First-principles data

| formula | space group | case | method | remark | result |
|---|---|---|---|---|---|
| reaction Cu(hfac)(cod)* + H* → Cu(cod)* + Hhfac* on Al-terminated θ-CuAl2(001) | - | Hhfac: hexafluoroacetylacetone (enol), cod: 1,5-cyclooctadiene, hfac: hexafluoroacetylacetonate | r2SCAN+rVV10//rev-vdW-DF2 | the same calculation in rev-vdW-DF2 missed its lab check; a bond is so stretched that an adsorbate may be little more than its pieces; the barrier may be far too high, as the path may not begin at the reactant's lowest pose; only an estimate, as no saddle converged | reaction barrier referenced to the separately adsorbed reactants 0.54 eV |
| rutile TiO2 with 4 Sc for Ti and 4 Ta for Ti in 8 formula units | - | lowest arrangement found, stress-free, space group P-421m, the ideal rutile cell's axes a ≤ b | r2SCAN+rVV10 | this method missed its lab check; undoped rutile TiO2 comes out much too soft | ω$_{soft}$ (E ∥ a) 186 cm⁻¹; soft-mode frequency (E ∥ b) 186 cm⁻¹; c-axis soft-mode frequency 299 cm⁻¹; relative contribution of the soft mode to the lattice dielectric constant along a 0.24; fraction of the b-axis ionic permittivity due to the soft mode 0.24; fraction of the c-axis ionic permittivity due to the soft mode 0.96 |
| layer of adsorbed Cl atoms on Mo/Si-terminated tetragonal MoSi$_{2}$(110) | - | periodic surface cell of 1.25 square nanometres | r2SCAN+rVV10//rev-vdW-DF2 | not checked against measurements; at best metastable in rev-vdW-DF2 | ΔE$_{f}$ per adsorbate at 12.8 nm^-2 vs. Cl$_{2}$(g), mean -1.37 eV |
| amorphous InGaO_x (In/Ga = 3/1) | - | In atom (neighbours O at 2.12, 2.12, 2.13 and 2.18 Å; H at 1.80 Å; nearest metal Ga at 3.12 Å; 1.8 Å from the defect) at interstitial H (charge -1; as H on metal; nearest metals In at 1.8 Å, In at 2.0 Å, Ga at 2.8 Å, In at 3.0 Å and Ga at 3.1 Å) | HSE06 ΔSCF on r2SCAN geometries | not checked against measurements; a learned potential made the glass; usually not the lowest form at this charge; without the cell's charged background, about 0.2 eV higher per unit of positive charge | In 3d BE shift vs. mean In BE of the defect-free film -0.19 eV |
| adsorbate-free Rh (111) facet | - | O atom (in CO; bonded to C; one of 2 alike) of reacted W(CO)6 (split into C4O4W (on Rh) and 2 × CO (on Rh)), adsorption density 1.01 nm⁻² | RPBE ΔSCF on r2SCAN+rVV10 geometries | its lab check passed, but had no case like this; other products may be lower | binding energy of the O 1s photoemission line (zero at the Fermi level, calibrated using one measured line) 530.33 eV |
| amorphous InGaZnO_x (In/Ga/Zn molar ratio 2/1/2) | - | O atom (bonded to 1 In, 1 Ga and 1 Zn; 1.82 Å from the defect) at interstitial H (charge +1; as a hydroxyl; nearest metals In at 2.5 Å, Zn at 2.7 Å, In at 2.8 Å, Ga at 2.9 Å and In at 3.1 Å) | LAK on r2SCAN geometries | such values missed their lab check; a learned potential made the glass | ¹⁷O QCC (C_Q) 3.44 MHz |
| Co(CO)$_{4}$(g) + 2 SiH$_{4}$(g) → CoSi$_{2}$(s) + 4 CO(g) + 4 H$_{2}$(g) | - | - | r2SCAN+rVV10//rev-vdW-DF2 | this method missed its lab check, putting depositions too far uphill | electronic energy change of the reaction, ΔE 0.83 eV; reaction free energy ΔG(T = 200 °C, p$_{i}$ = 1 bar for each gas) -2.26 eV; reaction free energy ΔG(T = 300 °C, p$_{i}$ = 1 bar for each gas) -2.84 eV; reaction free energy ΔG(T = 400 °C, p$_{i}$ = 1 bar for each gas) -3.43 eV |
| dissociation step MoO(HCl)NCl$_{3}$(ad) → MoONCl$_{3}$(ad) + HCl(ad) on β-Mo$_{2}$N(001) with mixed Mo/N termination | - | - | optB88-vdW//rev-vdW-DF2 | this method puts whole depositions too far uphill | energy of reaction with all species adsorbed separately -0.11 eV |
| the gas-phase ion-pair formation e⁻ + GeF4(PH3) → GeF4⁻ + PH3⁺ + e⁻ | - | - | r2SCAN-D4//ωB97X-D3(BJ) | not checked against measurements | thermochemical threshold E$_{th}$(0 K) 8.28 eV |
| Pt2Si | I4/mmm | - | PBEsol | not checked against measurements | electron-phonon coupling constant λ 0.264; a-axis transport EPC constant 0.162; transport electron-phonon coupling constant λ$_{tr}$ along c 0.361; logarithmically averaged phonon energy ħω_log 11.5 meV |
| bond-switching model of amorphous SiO$_{2}$ at normal density | - | one Ne atom, at one supercell's bottleneck, ringed by 7 Si and 7 O atoms and centred 2.23 Å from the nearest atom of the empty host, with a closest Ne–O contact of 2.44 Å | rev-vdW-DF2 on r2SCAN+rVV10 geometries | the same calculation in r2SCAN+rVV10 missed its lab check on average over such films; the glass is a bond-switching model | activation energy for permeation, from the gas phase to the top of the easiest path through the glass 0.43 eV; diffusion barrier (highest point on the lowest-barrier path through the glass, relative to the lowest-energy site) 0.53 eV |
| an O vacancy near the interface of HfO2/SiO2 on Si(001) | - | 1.1 Å into the amorphous HfO2 from interface 2, the first interface of SiO2 with HfO2, total charge 0, reaction: the O vacancy + H2 → 2 H on its cations | HSE06 | one path at one site in one model; the H2 is bound to the site; a doubtful saddle; no saddle lies above both ends; not checked against measurements | energy of the transition state with respect to the neutral site plus free H$_{2}$ 0.82 eV |
| intermediate in the aqueous cleavage of the Ga-As bond of Ga(OH)2(H2O)-AsH2 (a cluster model of GaAs) by water | - | 4 further explicit waters, in pure water, hydrolysis; at this point: with the bond whole and no new group other than water on the metal | B3LYP-D4/C-PCM | - | d(Ga–As) for the bond to the leaving group 2.490 Å |
| bare Si(001)-2×1 surface | - | reaction GeH4(g) → GeH3* + H* (dissociative adsorption) at the two atoms of one dimer (bare Ge and bare Ge), 2.36 nm² simulation cell | HSE06-D3(BJ)//r2SCAN+rVV10 | not checked against measurements | ΔE$_{ads}$ before reaction (negative if bound) -0.56 eV; ΔE$_{rxn}$ from the separated reactants to the product -1.85 eV |
| amorphous InGaZnO4 with 6.9 OH per nm² | - | surface Ga atom (bonded to 5 O; 4.4 Å below the adsorbate-free surface's top heavy atom) beside intact adsorbed MgCp2, coverage 0.86 per nm² | r2SCAN ΔSCF on r2SCAN+rVV10 geometries | its lab check passed, but had no case like this; one small patch, and a learned potential made the glass; the surface is metastable, as it has a lower form; partly dissociated, with a bond stretched by over 18%; a bond of the surface opens | E$_{B}$(Ga 2p3/2) − E$_{B}$(substrate Ga 2p3/2) 0.24 eV; Ga 2p3/2 BE shift from the substrate line (initial-state part only) 0.09 eV; Ga 2p3/2 final-state shift vs. the substrate line 0.15 eV |
| ($\bar{1}$11)-oriented monoclinic HfO$_{2}$ after surface hydroxylation (2.3 × 10¹⁴ terminal and 2.3 × 10¹⁴ bridging OH groups/cm²) | - | surface O atom (bonded to 2 H and Hf; 0.2 Å above the adsorbate-free surface's top heavy atom) beside intact adsorbed MoOCl4, adsorption density 0.76 nm⁻² | r2SCAN on r2SCAN+rVV10 geometries | partly dissociated, with a bond stretched by over 18%; a bond of the surface opens | ground-state QTAIM charge of O -1.34 e; Bader charge on core-ionised O, counting the hole's positive charge -0.89 e |
| gas-phase dissociative electron attachment e⁻ + PhCOOH → C7H5O2 (SMILES [O]C(=O)c1ccccc1) + H⁻ | - | parent molecule: benzoic acid | PBE0-D3(BJ)//ωB97X-D3(BJ) | not checked against measurements | thermochemical threshold E$_{th}$(0 K) 3.85 eV |
| bond scission of adsorbed BHCl$_{2}$ that gives BHCl* and Cl* on molybdenum (110) | - | - | rev-vdW-DF2 | not checked against measurements | energy of reaction with all species adsorbed separately -0.95 eV |
| isolated neutral Se–W atom pair | - | spin-polarized (unrestricted), lowest state found | scalar-relativistic LDA | unlike r2SCAN's | number of unpaired electrons (n$_{α}$ − n$_{β}$) at r = 0.4 Å 0.00; number of unpaired electrons (n$_{α}$ − n$_{β}$) at r = 1.3 Å 2; number of unpaired electrons (n$_{α}$ − n$_{β}$) at r = 1.4 Å 2; number of unpaired electrons (n$_{α}$ − n$_{β}$) at r = 1.5 Å 2; number of unpaired electrons (n$_{α}$ − n$_{β}$) at r = 1.6 Å 2; number of unpaired electrons (n$_{α}$ − n$_{β}$) at r = 1.8 Å 2 |
| shorted TiC/KNbO$_{3}$/TiC ferroelectric capacitor (tetragonal P4mm film, all layers (001)-oriented) | - | 17 cation planes thick, ending in NbO2, rock-salt TiC strained to fit the film, abrupt single-domain model | LDA on r2SCAN+rVV10 geometries | the same calculation in HSE06 missed its lab check; the electrode is strained by up to 8.1%; sensitive to the k-mesh; carriers spilled into the film in r2SCAN+rVV10, so barriers and fields reflect a pinned band edge, not the interface | electron Schottky barrier height with polarization pointing away from the interface -0.16 eV; electron Schottky barrier height with polarization pointing toward the interface -0.46 eV; hole injection barrier at the electrode from which the polarization points away 1.68 eV; hole barrier height for polarization directed toward the interface 1.98 eV |
| interstitial O in non-crystalline In-Ga oxide of metal ratio In:Ga = 1:1 | - | peroxo site, q = 0 geometry: d(O–Ga) = 1.90 Å, d(O–In) = 2.43 Å, d(O′–In) = 2.12 and 2.14 Å, E$_{F}$ = E$_{C}$, vs. ½O$_{2}$ | DD-PBE0 | a learned potential made the glass; not checked against measurements, and a related check on crystals missed; one site in one model | formation energy in charge state 0 1.05 eV; formation energy in charge state -2 -1.18 eV |
| B-Ta2O5 | C2/c | Cu on Ta's site | r2SCAN with HSE06 band edges | less sure for a partly filled d or f shell; the host's gap is unsure; this method missed its lab check | ε(3−/4−) − E$_{v}$ 3.97 eV; E$_{c}$ − ε(3−/4−) 0.77 eV |
| beta-gallium oxide | C2/m | migration of the S interstitial, path: the lowest for long-range travel along one line, charge 0 | r²SCAN | not checked against measurements | migration energy 0.42 eV |
| pseudomorphic V on Ni(100) | - | 3 monolayers | r2SCAN+rVV10 | the program warned about an electronic state | work function Φ 5.13 eV; minimum first-layer–substrate Ni distance 2.57 Å; Bader atomic charge averaged over the first layer 0.37 e; absolute Hirshfeld spin moment per atom of the top layer 0.18 μB; surface-layer d-band centre with respect to the Fermi level 0.76 eV |